First-principles data

harmonic transition-state theory on RPBE//rev-vdW-DF2 predicts that the reaction NH3* + Cl* → NH2* + HCl* on Al/Cu-terminated η2-CuAl(001) (axes b < c < a) has a log10 of the reverse rate coefficient in s⁻¹ per surface site at 300 °C, for unit coverages of the reacting species of 8.9.
DFT-LDA gives monoclinic (P21/c) ZrO2 with Y on 12.5% of the cation sites and compensating vacancies on 3.12% of the O sites (clamped to the polar phase's (001) plane at 0% biaxial strain, in its own lowest orientation, one quasi-random Zr28Y4O62 cell) (remark: not checked against measurements) a shortest pseudocubic lattice parameter of 5.056 Å, a second-longest pseudocubic lattice parameter of 5.220 Å and a longest edge of the pseudocubic cell of 5.275 Å.
ωB97M-V/SMD//B3LYP-D4 gives the oxidation of the Si–Ge bond in the SiGe cluster model SiH(GeH3)2-GeH3 by H2SO5 in aqueous solution (3 further explicit waters, etchant at 1 mol/L, its parts already together, one-step oxidation) (remark: this method missed its lab check; ωB97M-V's barriers for Ge and SiGe are far above those from measured etch rates) an in vacuo electronic energy contribution to the free energy of activation at 25 °C of 189.6 kJ/mol, a continuum solvation component of the Gibbs free energy barrier at 25 °C of -96.4 kJ/mol, a ZPE part of the Gibbs barrier (25 °C) of -5.7 kJ/mol, a thermal contribution to the activation enthalpy (excluding zero-point energy) at 25 °C of 1.3 kJ/mol and an activation entropy term −TΔS‡ at 25 °C of 53.9 kJ/mol.
r2SCAN meta-GGA predicts that an O vacancy near the interface of ZrO2/SiO2 on Si(001) (2.7 Å into the amorphous SiO2 from interface 3, the second interface of SiO2 with ZrO2, at a site bonded to 1 Si + 1 Zr) (remark: one site in one model; the same calculation in HSE06 missed its lab check) has a +1/0 trap level above the silicon valence band edge of 0.22 eV.